Formula	Symmetry	System	Method	Remark	Result
TlGaSe2 (thallium gallium diselenide)	I4/mcm	electron carriers	r2SCAN+SOC	The undoped crystal's own electrons and holes change the coefficient by 10 μV/K or more up to 10¹⁸ per cm³ at 600 K and up to 10¹⁹ at 900 K, and the second set's often at heavier doping and lower temperature too. Those values hang on the gap, and on giving electrons and holes the same relaxation time. r2SCAN usually makes a gap too narrow. HSE06 gives these bands a gap of 0.73 eV	Seebeck coefficient at 900 K (doping 1e+18 per cm³) -183 μV/K; Seebeck coefficient at 900 K (doping 1e+19 per cm³) -321 μV/K; Seebeck coefficient at 900 K (doping 1e+20 per cm³) -169 μV/K
TiAl3-type Ga3Hf	-	-	PBEsol+SOC	-	plasma energy 5.3 eV; root mean square Fermi speed 0.85 ×10⁶ m/s; coupling weighted logarithmic mean phonon energy 15 meV; coupling weighted root mean square phonon energy 17 meV; lambda times mean square phonon energy 77 meV²; phonon energy below which half of lambda lies 16 meV
BPSi2	I-42d	temperature: 300 K	r2SCAN	-	median free path (heat carriers) 460 nm; median speed (heat carriers) 5.3 km/s; median lifetime (heat carriers) 81 ps
α-titanium nitride iodide	Pmmn	-	r2SCAN+rVV10	-	formation energy -1.4 eV per atom
AuLaSSe2Sr	Cmcm	-	r2SCAN+rVV10	-	mean phonon frequency (Sr) 96 cm-1; mean phonon frequency (La) 112 cm-1; mean phonon frequency (Au) 51 cm-1; mean phonon frequency (Se) 130 cm-1; mean phonon frequency (S) 216 cm-1
Bi2S3Sb2	R-3m	electron carriers	r2SCAN+SOC	The undoped crystal's own electrons and holes change the coefficient by 10 μV/K or more up to 10¹⁸ per cm³ at 300 K, up to 10¹⁹ at 600 K and up to 10²⁰ at 900 K, and the second set's often at heavier doping and lower temperature too. Those values hang on the gap, and on giving electrons and holes the same relaxation time. r2SCAN usually makes a gap too narrow. HSE06 gives these bands a gap of 0.20 eV	highest power factor over relaxation time (300 K) 19 ×10¹⁰ W/(m K² s); highest power factor over relaxation time (600 K) 44 ×10¹⁰ W/(m K² s); highest power factor over relaxation time (900 K) 57 ×10¹⁰ W/(m K² s)
half-Heusler HoPtSb	-	-	r2SCAN	-	mean on site force constant (Ho) 159 N/m; mean on site force constant (Pt) 113 N/m; mean on site force constant (Sb) 137 N/m
FeN3Sr3	P63/m	temperature: 300 K	r2SCAN	metallic, and in good metals electrons carry most of the heat; the lattice part leaves out scattering by electrons, so may be too high	lattice thermal conductivity (a) 3.8 W/(m K); lattice thermal conductivity (b) 3.8 W/(m K); lattice thermal conductivity (c) 6.7 W/(m K)